compound, system, theory, remark, adsorption energy (negative if bound) [eV]
"CHF3/chlorinated rutile-TiO2(110) (Cl_t 2.6 nm⁻², Cl_br 2.6 nm⁻²)", "molecular adsorption, coverage 0.87 nm⁻²", RPBE-D3//r2SCAN+rVV10, not checked against measurements; depends on the slab's thickness, -0.29